Simulation summary

r2SCAN run on Cu2AuGe (Pmma) finished: density = 10.39 g/cc, E_hull (compound itself excluded from the hull) = 40 meV per atom, E_coh per atom = 3.77 eV atom⁻¹, electronic density of states at the Fermi level N(E_F) = 0.24 per eV per atom
r2SCAN run on VPo2 (No. 12) finished: magnetic polarization (J = μ_0M) from r2SCAN = 0.00 T
r2SCAN run on Co4NiIr5 (No. 38) finished: ΔE_f = 0.01 eV atom⁻¹
r2SCAN run on Rh2NbAl (P4/mmm) finished: volume per atom = 14.4 A^3/atom